DFT results

1. Mn4GeS8 [R-3m]: DFT-r2SCAN magnetisation 0.66 T, spin polarisation at Fermi level 97 %
2. LaRu2GeN [Cmcm]: DFT-r2SCAN volume 16 Å³/atom